Calculated properties

Crystal; Symmetry; Method; Theoretical electronic band gap [eV]
MoTaCN; P3m1; DFT-PBEsol; 0.00